Simulation summary

We ran DFT (r2SCAN) on BaPd<sub>2</sub>In<sub>2</sub> (I4/mmm) and found that its real relative permittivity (n² − k²) at 633 nm is -10 and its imaginary permittivity ε″ at 633 nm is 9.5.